Simulation summary

Crystal	Space group	Method	Remark	Magnetic moment [μ_B/atom]
VNiCl₆	P312, no. 149	r2SCAN+U	-	0.00
ZnSr	Cmcm, no. 63	DFT-r2SCAN	-	0.07
CaSc2Ni7Be2	R-3m	DFT-r2SCAN	-	0.00
PdRh₂NiMn₄	P4/mmm, no. 123	DFT-r2SCAN	-	2.29
Hf₂LaNaO₆	Imm2, no. 44	r2SCAN+rVV10	-	0.00
SrIBr	P4/nmm, no. 129	PBE0	-	0.00
Tm(OH)3	Pc	optB86b-vdW	4f moments left out	0.00
CoBr₂·2H₂O	C2/m, no. 12	r2SCAN+rVV10	-	0.00
NiTa₂H	I4/mcm, no. 140	DFT-r2SCAN	-	0.00
Zr₂Y₃NaC₄	R-3m, no. 166	DFT-r2SCAN	-	0.00
CuTeCl	P1, no. 1	DFT-r2SCAN	-	0.00
Cu₃La₃Sb₄	I-43d, no. 220	DFT-PBE	-	0.00
Cu₂Sc	I4/mmm, no. 139	DFT-r2SCAN	-	0.00
CsGdO2	R-3m	DFT-r2SCAN	-	0.00
SnH₄	I4₁/a, no. 88	rev-vdW-DF2	-	0.00
Sn₅Mg₈Li₂	Imm2, no. 44	DFT-PBE	-	0.00
Zr₂N₂S	P-3m1, no. 164	DFT-r2SCAN	-	0.00
LiH₆AsO₆	R3, no. 146	r2SCAN+rVV10	-	0.00
Al₂GdSi₂	P-3m1, no. 164	DFT-r2SCAN	the magnetic order is undecided	1.44
Ta₂TiCo₂Te₄	P-3m1, no. 164	r2SCAN+rVV10	-	0.00
CoKO₂	P3₂21, no. 154	r2SCAN+U	-	0.00
Ni(NH3)2I2	Imm2	r2SCAN+rVV10	-	0.00
Cu₄K₄S₅	Cmmm, no. 65	DFT-r2SCAN	-	0.00
wurtzite MgTe	P6₃mc, no. 186	DFT-PBE	-	0.00
KBF₄	R3m, no. 160	DFT-r2SCAN	-	0.00
CoMnFeO3F	Pnma	r2SCAN+U	-	0.29
ZnWO4	Fd-3m	DFT-HSE06	-	0.00
CrW3N6	C2/m	DFT-r2SCAN	-	0.00
NaAlC₂O₆	R-3, no. 148	DFT-r2SCAN	-	0.00
BiY₂O₃Br₃	Pmmn, no. 59	r2SCAN+rVV10	-	0.00
InY	P4/mmm, no. 123	DFT-r2SCAN	-	0.00
ThP2O7	R-3	r2SCAN+rVV10	-	0.00